[r2SCAN+U] triclinic ZnVSiO5 [P-1]: gap slope with pressure = -14.1 meV/GPa, theoretical gap slope with log volume = 1.82 eV, theoretical least direct gap slope with log volume = 1.12 eV, log moment slope with log volume = 0.47, hydrostatic bulk modulus = 129 GPa
[r2SCAN+rVV10] tetragonal C8H24Ge4MnN2S10 [I-4]: gap slope with pressure = -71.9 meV/GPa, theoretical gap slope with log volume = 1.30 eV, theoretical least direct gap slope with log volume = 1.34 eV, log moment slope with log volume = 0.02, hydrostatic bulk modulus = 18.1 GPa
[r²SCAN] tetragonal strontium hafnium nitride (SrHfN2) [P4/nmm]: gap slope with pressure = -9.3 meV/GPa, theoretical gap slope with log volume = 1.12 eV, theoretical least direct gap slope with log volume = 1.12 eV, hydrostatic bulk modulus = 121 GPa
[r²SCAN] Ba3Ga10GeO20 [C2/m]: gap slope with pressure = 47.7 meV/GPa, theoretical gap slope with log volume = -5.79 eV, theoretical least direct gap slope with log volume = -5.83 eV, hydrostatic bulk modulus = 121 GPa
[r²SCAN] orthorhombic Cu3VTe2Se2 [Cmm2]: gap slope with pressure = -7.8 meV/GPa, theoretical gap slope with log volume = 0.29 eV, theoretical least direct gap slope with log volume = -0.21 eV, hydrostatic bulk modulus = 36.9 GPa
[r²SCAN] rhombohedral Y2H4S [R-3m]: gap slope with pressure = -8.3 meV/GPa, theoretical gap slope with log volume = 0.75 eV, theoretical least direct gap slope with log volume = 0.61 eV, hydrostatic bulk modulus = 91.1 GPa
[r²SCAN] orthorhombic zinc beryllium sulfide (ZnBe2S3) [Fdd2]: gap slope with pressure = -24.9 meV/GPa, theoretical gap slope with log volume = 2.25 eV, theoretical least direct gap slope with log volume = 2.25 eV, hydrostatic bulk modulus = 90.3 GPa
[r²SCAN] orthorhombic bismuth orthoborate [Pna21]: gap slope with pressure = 14.4 meV/GPa, theoretical gap slope with log volume = -0.52 eV, theoretical least direct gap slope with log volume = -0.40 eV, hydrostatic bulk modulus = 35.9 GPa
[r²SCAN] rhombohedral Li4NCl [R-3m]: gap slope with pressure = -29.3 meV/GPa, theoretical gap slope with log volume = 1.23 eV, theoretical least direct gap slope with log volume = -3.62 eV, hydrostatic bulk modulus = 42.1 GPa
[r²SCAN] trigonal BaSn(PO4)2 [P-3]: gap slope with pressure = 56.1 meV/GPa, theoretical gap slope with log volume = -3.01 eV, theoretical least direct gap slope with log volume = -3.04 eV, hydrostatic bulk modulus = 53.6 GPa
[r2SCAN+rVV10] monoclinic C4H6CuN8 [P21/c]: gap slope with pressure = -103 meV/GPa, theoretical gap slope with log volume = 1.39 eV, theoretical least direct gap slope with log volume = 1.79 eV, log moment slope with log volume = 0.09, hydrostatic bulk modulus = 13.5 GPa
[r2SCAN+rVV10] monoclinic yttrium sesquichloride [C2/m]: gap slope with pressure = -26.4 meV/GPa, theoretical gap slope with log volume = 0.91 eV, theoretical least direct gap slope with log volume = 0.41 eV, hydrostatic bulk modulus = 34.5 GPa
[r²SCAN] SrCa2RhO5 [Immm]: gap slope with pressure = -0.7 meV/GPa, theoretical gap slope with log volume = 0.09 eV, theoretical least direct gap slope with log volume = 0.08 eV, log moment slope with log volume = 1.08, hydrostatic bulk modulus = 134 GPa
[r2SCAN+rVV10] BaZnSe2 [P42/m]: gap slope with pressure = 0.3 meV/GPa, theoretical gap slope with log volume = -0.01 eV, hydrostatic bulk modulus = 26.6 GPa
[r2SCAN+rVV10] trigonal cesium potassium iodide (Cs2KI3) [P-3m1]: gap slope with pressure = 190 meV/GPa, theoretical gap slope with log volume = -2.26 eV, theoretical least direct gap slope with log volume = -2.26 eV, hydrostatic bulk modulus = 11.9 GPa
[r2SCAN+rVV10] monoclinic C6H6BrClKNO3S [P21/c]: gap slope with pressure = -23.9 meV/GPa, theoretical gap slope with log volume = 0.37 eV, theoretical least direct gap slope with log volume = 0.13 eV, hydrostatic bulk modulus = 15.4 GPa